DFT results

| formula | system | functional | bond length from Sc to the ligand's carbonyl O [Å] | bond length from Sc to hydroxide [Å] | shortest bond length from Sc to water [Å] | longest bond length from Sc to water [Å] |
|---|---|---|---|---|---|---|
| [Sc(C5H7O2)(OH)(H2O)3]⁺ cation in water | octahedral, singlet, ligand bound by 2 carbonyl O; ligand, in any protonation state: acetylacetonate | B3LYP-D4/C-PCM with no outer waters | 2.075 | 1.934 | 2.215 | 2.253 |